1. hexagonal La2O3, N_O–Si_La, charge -1, spin 1/2, on the O site with 4 La at a mean 2.39 Å, about C1 symmetry, nucleus: La with 7 O at 2.32 to 2.74 Å, 6.71 Å from the atom with the most spin: DFT-HSE06 (remark: this charge is never the stable one; the cell is far too small for this state; the isotropic part lacks core polarization) isotropic hyperfine constant a_iso of ¹³⁹La 23.4 MHz, b(¹³⁹La) (A∥ = a_iso + 2b) -0.39 MHz
2. amorphous In-Ga-Zn oxide (In:Ga:Zn = 1:3:2), O atom (bonded to 2 Ga and 2 Zn; 3.11 Å from the defect) at an O vacancy (charge 0; the missing O was bonded to 2 Ga and 1 Zn; nearest metals Ga at 1.5 Å, Ga at 1.6 Å, Zn at 1.9 Å, Ga at 3.5 Å and Zn at 3.5 Å): HSE06 on r²SCAN geometries (remark: such values missed their lab check; a learned potential made the glass) ¹⁷O NMR quadrupolar coupling parameter C_Q 3.20 MHz
3. c-Si, Au_Si–Cr_i, charge +1, spin 1, about C3v symmetry, nucleus: Si with 4 Si at 2.34 to 2.35 Å, 4.82 Å from the atom with the most spin, mean of 3 alike: r²SCAN on HSE06 geometries (remark: may be spin-contaminated) net spin within the atom's Voronoi cell -0.009 electrons
4. wurtzite AlN (space group P63mc), O_N–Zr_Al, charge +1, spin 1/2, about Cs symmetry, nucleus: O with 3 Al at 1.88 to 1.92 Å and 1 Zr at 2.20 Å, part of the defect, 2.2 Å from the atom with the most spin: PBEsol on HSE06 geometries isotropic ¹⁷O HFCC -7.37 MHz, ¹⁷O dipolar hyperfine coupling T (A∥ = a_iso + 2T) -5.87 MHz, ¹⁷O nuclear quadrupole coupling e²Qq/h 1.41 MHz, net spin within the atom's Voronoi cell 0.067 electrons
5. AlAs (space group F-43m), fully relaxed (110)[1-10] shear deformation: DFT-r2SCAN true stress in shear at 1.4% strain 0.43 GPa, true stress in shear at 3.5% strain 1.07 GPa, true stress in shear at 7% strain 2.10 GPa, true stress in shear at 10.5% strain 3.06 GPa, true stress in shear at 14% strain 3.94 GPa, true stress in shear at 17.5% strain 4.72 GPa
6. bare Ru(10-10) surface, ordered monolayer of the phosphonic acid C12H27O3P (R-PO(OH)2 → RPO3H* + ½ H2, R = dodecyl): BEEF-vdW on rev-vdW-DF2 geometries (remark: not checked against measurements; a small difference, which magnifies errors) ΔE_rxn per additional molecule for a coverage change from 3.49 to 4.36 nm⁻² (exothermic if negative) -3.3 eV
7. InGaZnO4 (amorphous, quench rate = 270 K/ps), In atom (bonded to 5 O; to 6 O without the defect; 3.60 Å from the defect) at interstitial H (charge +1; as a hydroxyl; nearest metals Ga at 2.4 Å, Zn at 2.5 Å, Ga at 3.2 Å, Ga at 3.3 Å and In at 3.4 Å): DFT-r2SCAN (remark: such values missed their lab check, which had only other elements; a learned potential made the glass; the sign means little, as η is near 1) ¹¹⁵In C_Q -172 MHz, electric field gradient asymmetry parameter 0.90
8. adsorbed atomic N layer on the Rh(100) face, θ_N = 5.2 atoms/nm²: BEEF-vdW on rescaled rev-vdW-DF2 geometries (remark: the same calculation in rev-vdW-DF2 missed its lab check on pure metals) E_ads per N atom vs. gas-phase NH3 − (3/2) H2, negative when exothermic 0.61 eV